Computed values

Ba24TiMo7O48 (P1) / r2SCAN meta-GGA (remark: the magnetic order is undecided) / magnetization M: 0.03 μB per atom